First-principles data

When Na₃CuGa₄Si₈O₂₄ (space group P2) is calculated with r2SCAN, the bulk modulus K is 132 GPa. When the (310) facet of magnesium cadmium telluride (Mg₄CdTe₅) (space group I4/m) is calculated with band alignment (HSE06, as a correction to r2SCAN+rVV10), the height of the HSE06 conduction band edge above the water reduction level at pH 7 is -0.32 eV, the depth of the valence band edge below the water oxidation level at pH 7 with the HSE06 hybrid functional is -0.28 eV and the HSE06 limiting driving force for water splitting at pH 7 on the most stable surface is -0.32 eV. When KSbTe (space group P21/m) is calculated with r2SCAN with spin-orbit coupling, the energy gap at the r²SCAN level with spin–orbit interaction is 0.00 eV. When potassium iridium oxide (KIrO₄) (space group I4₁/a) is calculated with r2SCAN, the net magnetization is 0.0 μ_B/atom. When the (100) facet of yttrium zinc selenide (Y₂ZnSe₄) (space group Fd3̄m) is calculated with r2SCAN+rVV10, the E_vac − E_VBM is 5.7 eV. We ran r2SCAN, without spin-orbit coupling, over all directions on ZnSiN₂ (space group P3m1) and found that its average electron effective mass is 0.28 m₀. We ran r2SCAN on ErMgAu intermetallic (space group P6̄2m) and found that its ΔEf is -0.7 eV per atom. When Mo2Te3 (space group C2/m) is calculated with r2SCAN+rVV10 (remark: the magnetic order is undecided), the net magnetization is 0.0 μ_B/atom.